the surface reaction CH2OH_ads → HCHO_ads + H_ads on Al3Sc(111), Al/Sc termination was studied in r2SCAN+rVV10//rev-vdW-DF2 (remark: the same calculation in rev-vdW-DF2 missed its lab check), where its activation barrier from the adsorbed reactant equals 0.66 eV.
polar orthorhombic Hf0.5Zr0.5O2 (space group Pca2_1) with 3.12% of the cations replaced by Mg and 3.12% by W (stress-free, one quasi-random Hf15Zr15MgWO64 cell, single domain, axis 1 the long one and 3 along the polarization as counted from fluorite) was studied in LDA (remark: not checked against measurements), where its elastic constant C44 equals 88 GPa, its elastic constant C55 equals 93 GPa and its elastic constant C66 equals 130 GPa.
Within HISS, Mn on Ga's site in wurtzite GaN in P63mc (net spin 3 μB at charge +1 and 4 μB at charge 0) (remark: such values missed their lab check) is found to have a vertical emission energy if radiative (electron capture at charge +1) of 2.45 eV, a vertical photoionization energy (electron release from charge 0) of 3.80 eV, a vertical emission energy if radiative (hole capture at charge 0) of 0.26 eV and a vertical photoionization energy (hole release from charge +1) of 1.61 eV.
Within transition-state theory on r2SCAN+rVV10, Hf(NO3)4 adsorbed on a full inhibitor layer of acetic acid (bound by AcOH → C2H3O2* + ½ H2; 6.7 per nm²), less one molecule per cell, on clean Cu(111) surface (1.48 nm² cell) (remark: not checked against measurements; with estimated vibrations) is found to have a Arrhenius activation energy of molecular desorption (250 °C) of 0.76 eV, a log10 of the prefactor of molecular desorption in s⁻¹ (250 °C) of 17.7, a log10 of the rate constant of molecular desorption in s⁻¹ (150 °C) of 8.6, a log10 of the rate constant of molecular desorption in s⁻¹ (250 °C) of 10.3 and a log10 of the rate constant of molecular desorption in s⁻¹ (350 °C) of 11.5.
intermediate 2 of the SiH3-SnH3 + OH⁻ reaction in water (Si–Sn scission, cluster model of SiGeSn) (3 further explicit waters, etchant at 1 mol/L, associative path; at this point: with the bond broken and a new group on the center) was studied in B3LYP-D4/C-PCM, where its Si-Sn distance (bond to the leaving group) equals 6.885 Å, its Si-O distance (new bond) equals 1.653 Å and its angle between the new bond and the bond to the leaving group equals 9 degrees.
a threefold-coordinated Si atom (Si_3≡Si•) near the interface of HfO2/SiO2 on Si(001) (0.6 Å into the Si from interface 4, the lower (001) face of Si against SiO2, total charge 0, reaction: Si-H → bare Si + H on a nearby anion) was studied in HISS + transition-state theory with a kT/h prefactor (remark: one path at one site in one model; the products have a lower arrangement; the same calculation in HSE06 missed its lab check), where its log10 of the zero-point-corrected reverse rate per second (at 125 °C) equals 10.8 and its log10 of the zero-point-corrected reverse rate per second (at 400 °C) equals 11.9.
Within PBE0-D3(BJ)//ωB97X-D3(BJ), the gas-phase dissociative ionization e⁻ + Fe(C4H6) → Fe + 1,3-C4H6⁺ + 2 e⁻ (ligand: butadiene) (remark: not checked against measurements) is found to have a thermochemical threshold energy at 0 K of 9.86 eV.
substitutional N at the O site in amorphous InGaZnO4 quenched at 3 K/ps (at an O site originally bonded to Ga at 1.89 Å, Ga at 1.89 Å, Ga at 1.92 Å, Fermi level at the conduction band minimum, against ½N2 and ½O2) was studied in HSE06 (remark: a learned potential made the glass; not checked against measurements, and a related check on crystals missed; one site in one model), where its formation energy (charge -1) equals 3.51 eV.